Computed values

Compound  Theory  Ed − EF (outermost-layer Ta atoms) [eV]
Ta(100)  r²SCAN+rVV10  0.92